DFT results

Q: What does LDA give for ordered In0.5Ga0.5S (space group P63mc, No. 186)?
A: The orientationally averaged effective hole mass (harmonic average) is 0.264 mₑ, the polycrystalline shear modulus in the Voigt-Reuss-Hill approximation is 22.46 GPa, the E_VRH is 57.03 GPa, the elastic stiffness c11 is 96.06 GPa and the elastic stiffness c12 is 31.01 GPa.

Task: estimate the PBEsol result for Ba2SnTiO6 (space group Amm2, No. 38) (remark: doubtful).
Answer: orientationally averaged effective hole mass (harmonic average) 1.071 mₑ

Q: What does PBE give for ordered Ge0.2Si0.8C (space group I-4, No. 82) (uniaxial ε_[110] = -3%, ε⊥ = 0)?
A: The orientationally averaged effective hole mass (harmonic average) is 0.492 mₑ.

Q: What does PBE give for MgZn5O6 (space group P3m1, No. 156) (-1% equibiaxial strain in (0001))?
A: The orientationally averaged effective hole mass (harmonic average) is 0.600 mₑ, the elastic strain energy is 1.733 meV atom⁻¹ and the direction-averaged in-plane stress σip (positive for tension) is -2.135 GPa.

Task: estimate the LDA result for TiSiC2 (space group P63mc) (-1.5% biaxial strain in the (0001) plane).
Answer: orientationally averaged effective hole mass (harmonic average) 0.410 mₑ

Q: What does PBE give for lead zirconate titanate 50/50 (space group Amm2, No. 38)?
A: The orientationally averaged effective hole mass (harmonic average) is 0.608 mₑ.

Task: estimate the PBEsol result for Mg3ZnSi4As8 (space group P1, No. 1).
Answer: orientationally averaged effective hole mass (harmonic average) 0.239 mₑ

Task: estimate the PBEsol result for PbZrO2Se (space group P4/mmm, No. 123) (pressurized to 10 GPa) (remark: doubtful: the cell may not be fully relaxed).
Answer: orientationally averaged effective hole mass (harmonic average) 0.160 mₑ

Q: What does PBEsol give for Li8GeO6 (space group P63cm, No. 185) (uniaxial ε_[1-100] = +1%, ε⊥ = 0)?
A: The orientationally averaged effective hole mass (harmonic average) is 2.210 mₑ, the elastic strain energy is 0.396 meV atom⁻¹ and the uniaxial stress (+ tensile, − compressive) is 1.408 GPa.

Q: What does GFN1-xTB (tight binding) give for ordered Ge0.2Si0.8 (space group R3m, No. 160) ((0001) biaxial strain, ε∥ = +1.5%, ε⊥ = 0)?
A: The orientationally averaged effective hole mass (harmonic average) is 0.291 mₑ, the elastic strain energy is 5.987 meV atom⁻¹ and the direction-averaged in-plane stress σip (positive for tension) is 2.708 GPa.

Q: What does GLLB-SC give for SnGe3S2Se2 (space group Pm)?
A: The orientationally averaged effective hole mass (harmonic average) is 0.424 mₑ.

Task: estimate the PBE result for LuYAl2O6 (space group R32, No. 155) (pressurized to 3 GPa).
Answer: orientationally averaged effective hole mass (harmonic average) 0.916 mₑ